{"compound": "YbCl2", "space_group": "P42/mnm", "method": "r2SCAN meta-GGA", "formation energy from the elements [eV per atom]": -2.61, "expt.": "YbCl2 (Pbca): formation enthalpy -800 kJ/mol (298 K)"}
{"compound": "AcBr3", "space_group": "R-3", "method": "r2SCAN+D4", "formation energy from the elements [eV per atom]": -2.21}
{"compound": "Hf3NiN", "space_group": "Cmcm", "method": "r2SCAN+rVV10", "formation energy from the elements [eV per atom]": -1.12}
{"compound": "VP2O7", "space_group": "P1, no. 1", "method": "r2SCAN+U", "formation energy from the elements [eV per atom]": -2.27}
{"compound": "SrGe2", "space_group": "P4_332, no. 212", "method": "r2SCAN meta-GGA", "formation energy from the elements [eV per atom]": -0.51}
{"compound": "Rh5B2", "space_group": "C2/c", "method": "r2SCAN meta-GGA", "formation energy from the elements [eV per atom]": -0.23}
{"compound": "Sn(SeO3)2", "space_group": "P21/c", "method": "r2SCAN meta-GGA", "formation energy from the elements [eV per atom]": -1.14}
{"compound": "PaTaO5", "space_group": "Pma2, no. 28", "method": "r2SCAN meta-GGA", "formation energy from the elements [eV per atom]": -3.48}
{"compound": "K2Pt", "space_group": "Fm-3m, no. 225", "method": "r2SCAN+rVV10", "formation energy from the elements [eV per atom]": 0.04}
{"compound": "BiF3", "space_group": "P-3m1", "method": "r2SCAN meta-GGA", "formation energy from the elements [eV per atom]": -2.55, "expt.": "BiF3 (phase not stated): formation enthalpy -887 kJ/mol, or -2.3 eV/atom (298 K)"}
{"compound": "Sr2SiS4", "space_group": "P2_1/m, no. 11", "method": "r2SCAN meta-GGA", "formation energy from the elements [eV per atom]": -1.82}
{"compound": "KZnP", "space_group": "P-6m2, no. 187", "method": "r2SCAN meta-GGA", "formation energy from the elements [eV per atom]": -0.58}
{"compound": "Na3NiMn2O6", "space_group": "C2, no. 5", "method": "DFT (PBE)", "formation energy from the elements [eV per atom]": -1.54}
{"compound": "CrSi2-type WAl2", "method": "DFT (PBE)", "formation energy from the elements [eV per atom]": -0.02}
{"compound": "Pb2MgF6", "space_group": "P-3, no. 147", "method": "r2SCAN meta-GGA", "formation energy from the elements [eV per atom]": -2.95}
{"compound": "Sr2Cu3Ga", "space_group": "P6/mmm", "method": "r2SCAN meta-GGA", "formation energy from the elements [eV per atom]": -0.14}